{"formula": "GaAs (gallium arsenide)", "case": "point defect Ti_{Ga}, total magnetic moment 0 μB for q = +1 and 1 μB for q = 0", "xc": "DD-r2SCAN", "configuration coordinate displacement ΔQ for the +1/0 transition [amu^½ Å]": 1.41, "peak atomic displacement for the +1/0 charge-state pair [Å]": 0.05}
{"formula": "dissociative electron capture by gaseous MnOCl to give MnO⁻ and atomic chlorine", "xc": "r2SCAN-D4//ωB97X-D3(BJ)", "remark": "not checked against measurements", "0 K thermochemical limit for the reaction [eV]": 2.44}
{"formula": "the gas-phase ion-pair formation e⁻ + CH2FBr → CH2Br⁺ + F⁻ + e⁻", "xc": "PBE0-D3(BJ)//ωB97X-D3(BJ)", "remark": "not checked against measurements", "0 K thermochemical limit for the reaction [eV]": 10.06}
{"formula": "bare Ru(0001)", "case": "reaction IiPr → C9H15N2* + H* (by C-H scission; IiPr = 1,3-diisopropylimidazol-2-ylidene), 1.01 nm² cell", "xc": "optB88-vdW//r2SCAN+rVV10", "remark": "not checked against measurements", "reaction energy before product desorption, relative to the separated reactants, with the surface annealed [eV]": -2.66}